DFT results

crystal & case & theory & remark & energy difference between the reversed and initial states at fixed dopant positions [meV per formula unit] & switched charge density along c divided by two (P_s) [μC/cm2] \\
\hline
HfO2 (Pca2₁) doped with Ti at 6.25% of the cation sublattice & -2% biaxially strained (111) film, disorder represented by a single Hf30Ti2O64 SQS, concerted polarization flip along the tetragonal pathway & DFT (LDA) & not checked against measurements & -1.3 & 61.6 \\
polar o-phase (Pca21) ZrO2 containing uncompensated O vacancies at a site concentration of 1.56% & biaxially strained (+2%) (001) film, Zr32O63 cell, single-domain polarization reversal passing through the tetragonal phase & DFT (PBEsol) & not checked against measurements & 0.1 & 48.2 \\